{"formula": "C9H6FNO3Se", "sg": "P-1", "case": "at the lattice parameters of C9H6FNO3S", "xc": "HSE06+D3", "average electron effective mass [m_0]": 3.06}
{"formula": "C6H11F6N2P", "sg": "P21/c", "case": "at 2 GPa", "xc": "r2SCAN+D3(BJ)", "remark": "doubtful: two programs disagree under rVV10", "average electron effective mass [m_0]": 3.43}
{"formula": "Hg3BeS4", "sg": "Amm2", "xc": "SOGGA11", "average electron effective mass [m_0]": 0.16}
{"formula": "C2H8N2", "sg": "P21/c", "case": "at 4 GPa", "xc": "r2SCAN+D4", "average electron effective mass [m_0]": 0.57}